DFT results

crystal, system, method, remark, result
amorphous Ga-Zn oxide (Ga:Zn = 1:5), "Zn atom (bonded to 5 O; 2.27 Å from the defect) at interstitial H (charge -1; as a hydroxyl; nearest metals Zn at 2.3 Å, Zn at 2.3 Å, Zn at 2.4 Å, Zn at 2.4 Å and Zn at 2.5 Å)", r2SCAN, "such values missed their lab check; a learned potential made the glass; it may ionize in a larger cell; metals trap two of the electrons, and in HSE06 such forms are almost never as stable as charge +1; includes a lasting rearrangement of the glass", quadrupole coupling C_Q of ⁶⁷Zn 16.6 MHz; field-gradient asymmetry η 0.20
amorphous Ga-Zn oxide (Ga:Zn = 1:1), "Zn atom (bonded to 4 O at 1.90 to 1.99 Å), defect-free, quenched sample 6", HSE06 on r²SCAN geometries, such values missed their lab check; a learned potential made the glass, quadrupole coupling C_Q of ⁶⁷Zn -10.0 MHz
amorphous indium zinc oxide with an atomic In:Zn ratio of 1:2, "Zn atom (bonded to 3 O; to 4 O without the defect; 2.46 Å from the defect) at an O vacancy (charge 0; the missing O was bonded to 5 Zn; nearest metals Zn at 1.7 Å, Zn at 1.8 Å, Zn at 2.0 Å, Zn at 2.1 Å and Zn at 2.5 Å)", r2SCAN, such values missed their lab check; a learned potential made the glass; it may ionize in a larger cell, quadrupole coupling C_Q of ⁶⁷Zn 53.3 MHz; field-gradient asymmetry η 0.33
amorphous gallium zinc oxide with an atomic Ga:Zn ratio of 1:2, "Zn atom (bonded to 3 O at 1.85 to 1.92 Å), defect-free, quenched sample 5", r2SCAN, such values missed their lab check; a learned potential made the glass, quadrupole coupling C_Q of ⁶⁷Zn 57.1 MHz; field-gradient asymmetry η 0.29